Simulation summary

Langmuir–Hinshelwood step SiCH3* + H* → CH4* + Si* on Si-terminated tetragonal MoSi2(112)
functional: RPBE//rev-vdW-DF2
remark: not checked against measurements; the surface itself rearranges
ΔrE for separately adsorbed species: 0.22 eV

W(110) whose terrace holds 0.9 Cl atoms per nm², etch step *WCl3 + *Cl → WCl4(g) (the W is an adatom, and takes Cl from the terrace), surface unit cell of 1.13 nm²
functional: r2SCAN+rVV10
remark: not checked against measurements; a structure isn't fully relaxed
reaction energy to the most stable adsorbed product state found: 0.59 eV

clean (0001) facet of Ru, reaction Hf(OtBu)4 → Hf(OtBu)3* + OtBu* (Hf(OtBu)4 = tetrakis(tert-butoxo)hafnium) at a full inhibitor layer of pyridine (bound by pyridine → pyridine*; 2.5 per nm²), less one molecule per cell,, 1.57 nm² surface unit cell
functional: optB88-vdW//r2SCAN+rVV10
remark: not checked against measurements
ΔE_rxn (separated reactants → adsorbed products): -1.10 eV

elementary step C2H6* + * → C2H5* + H* on Ir(211)
functional: optB88-vdW//rev-vdW-DF2
remark: not checked against measurements
ΔrE for separately adsorbed species: -0.70 eV

SiClOCH3* → CH3O* + SiCl* on Si-terminated TaSi2(10-12)
functional: RPBE//rev-vdW-DF2
remark: not checked against measurements
ΔrE for separately adsorbed species: -0.52 eV

elementary step CH3N(CH)CH* + * → CH3NCH* + CH* on Mo(110)
functional: RPBE//rev-vdW-DF2
remark: not checked against measurements
ΔrE for separately adsorbed species: -1.58 eV

surface step NH2* + O* → NH* + OH* on the (111) face of copper
functional: rev-vdW-DF2
remark: not checked against measurements
ΔrE for separately adsorbed species: -0.15 eV

elementary step CH3C* + * → CH2C* + H* on θ-CuAl2(001) with Al termination
functional: RPBE//rev-vdW-DF2
remark: not checked against measurements
ΔrE for separately adsorbed species: 0.82 eV

elementary step HCOOH* → CHOH* + O* on CH2CHCH2-covered Rh(111) with 3.0 preadsorbed CH2CHCH2 per nm², 1.01 nm² surface supercell
functional: optB88-vdW//rev-vdW-DF2
remark: not checked against measurements
ΔrE for separately adsorbed species: 0.16 eV

Si0.5Ge0.5(100) (2×1) reconstruction with one F on each atom of the dimers, etch step (*Si)2(*SiF)GeF → the surface without it + GeF2(g) (GeF2 leaving, with its neighbour's F), initial bond lengths at one Ge site: Ge–F 1.74 Å, Ge–Si 2.40, 2.41, 2.46 Å, cell area 1.22 nm²
functional: HSE06-D3(BJ)//r2SCAN+rVV10
remark: not checked against measurements; one random arrangement of the alloy
ΔE of reaction to fully separated products, at the best site located: 4.89 eV

amorphous TiO2 with 4.1 OH per nm², reaction [C6H6N]* + TiCl4 → Cl* + [C6H6N]TiCl3 at a full inhibitor layer of aniline (bound by aniline + OH* → C6H6N* + H2O; 2.7 per nm²), 1.46 nm² cell
functional: r2SCAN+rVV10
remark: not checked against measurements; in the adsorbed product the ligand only bridges to the surface; one patch of a glass that a learned potential made
ΔE_rxn (separated reactants → adsorbed products): -1.18 eV

Langmuir–Hinshelwood step SiI* + H* → HI* + Si* on Si-terminated tetragonal WSi2(112)
functional: optB88-vdW//rev-vdW-DF2
remark: not checked against measurements
ΔrE for separately adsorbed species: 1.43 eV

surface dissociation step AlH(CH3)* + * → Al(CH3)* + H* on Al/Ir-terminated IrAl(110)
functional: r2SCAN+rVV10//rev-vdW-DF2
remark: this method puts whole depositions too far uphill; a bond is so stretched that an adsorbate may be little more than its pieces
ΔrE for separately adsorbed species: -0.05 eV

cleavage of fluorine from surface-bound SiCl2F2, with SiCl2F and F both staying adsorbed, on Mo3Si(110) terminated by silicon
functional: RPBE//rev-vdW-DF2
remark: not checked against measurements
ΔrE for separately adsorbed species: -0.54 eV

otherwise clean Si(001)-2×1 with its in-plane lattice constant strained by −3.0%, reaction SiH2Cl* → SiH2* + Cl* (decomposition of an adsorbed fragment; the group's Cl moves to a surface Si atom that is three or more bonds from its site, and its Si atom bonds to a surface Si atom that is two bonds from its site) at the two atoms of one dimer (Si-SiH2Cl and Si-Cl), surface cell area 2.22 nm²
functional: r2SCAN+rVV10
remark: not checked against measurements; a state with two lone dangling bonds may have a lower, spin-polarized form
reaction energy, E(products) − E(reactants): -0.61 eV

the reaction Ti(NH2)(HI)I* → Ti(NH2)I* + HI* on N/Ti-terminated TiN(100)
functional: r2SCAN+rVV10//rev-vdW-DF2
remark: this method puts whole depositions too far uphill
ΔrE for separately adsorbed species: 0.20 eV

methylated a-SiO2 slab modeling SiOCH, bearing 2.8 Si-CH3 groups and 1.4 OH groups per nm², reaction O-H* + Hf(MeCp)2Me2 → O-Hf(MeCp)Me2* + MeCpH (Hf(MeCp)2Me2 = dimethylbis(methylcyclopentadienyl)hafnium), 1.45 nm² surface unit cell
functional: ωB97M-V//r2SCAN+rVV10
remark: not checked against measurements; one patch of a glass that a learned potential made; the slab may have a lower form
ΔE_rxn (separated reactants → adsorbed products): -1.02 eV
reaction energy from the separated reactants to the separated products: -0.44 eV
energy required to desorb the gaseous product: 0.57 eV

(0001) surface of wurtzite CoO bearing 5.7 bridging OH groups per square nanometre, representing cobalt native oxide, reaction Ru(EtCp)2 → C14H17Ru* + H* (by C-H scission, and then H2O leaves to the gas; Ru(EtCp)2 = bis(ethylcyclopentadienyl)ruthenium) at a full inhibitor layer of acetylacetone (enol) (bound by Hacac + OH* → C5H7O2* + H2O; 2.8 per nm²), 1.40 nm² surface unit cell
functional: HSE06-D3(BJ)//r2SCAN+rVV10
remark: not checked against measurements; other bonds change too
ΔE_rxn (separated reactants → adsorbed products): 1.64 eV
reaction energy from the separated reactants to the separated products: 2.49 eV

cleavage of hydrogen from surface-bound AlHBr2, with AlBr2 and H both staying adsorbed, on Al3Ti(110) terminated by aluminum
functional: r2SCAN+rVV10//rev-vdW-DF2
remark: this method puts whole depositions too far uphill
ΔrE for separately adsorbed species: 0.04 eV

the reaction TiCl4* + SiH3* → TiCl3* + SiH3Cl* on Si-terminated TiSi(210) (axes b < c < a)
functional: RPBE//rev-vdW-DF2
remark: this method puts whole depositions too far uphill
ΔrE for separately adsorbed species: 0.02 eV

Co(0001) whose terrace holds 4.8 Br atoms per nm², etch step *CoBr + *Br → CoBr2(g) (the Co is an adatom, and takes Br from the terrace), surface unit cell of 0.84 nm²
functional: RPBE//r2SCAN+rVV10
remark: not checked against measurements
reaction energy to the most stable adsorbed product state found: -0.05 eV

conversion of Al(N(CH3)2)3 and TaBr5 into Al(N(CH3)2)3Br and TaBr4 (all adsorbed) on the aluminum-terminated (110) face of Al3Ta
functional: optB88-vdW//rev-vdW-DF2
remark: this method puts whole depositions too far uphill
ΔrE for separately adsorbed species: -0.81 eV

the reaction CH2NH* → CHNH* + H* on N-terminated ε-TaN(10-11)
functional: r2SCAN+rVV10//rev-vdW-DF2
remark: not checked against measurements
ΔrE for separately adsorbed species: -0.69 eV

hydroxylated m-ZrO2(-111) with 4.5 bridging OH/nm², reaction O-H* + HfCl4 → O-HfCl3* + HCl at a full inhibitor layer of acetylacetone (enol) (bound by Hacac + OH* → C5H7O2* + H2O; 3.0 per nm²), 1.33 nm² surface unit cell
functional: rev-vdW-DF2//r2SCAN+rVV10
remark: not checked against measurements
reaction energy from the separated reactants to the separated products: -0.61 eV